Calculated properties

baddeleyite-type hafnium oxide, Ruᵢ, net magnetization 0 μB (q = 0), 1 μB (q = -1), metastable geometry for q = -1 | HISS (remark: one charge is never the lowest (negative U); this method missed its lab check) | transition level above valence band (0/-1) 6.26 eV | transition level below conduction band (0/-1) 0.31 eV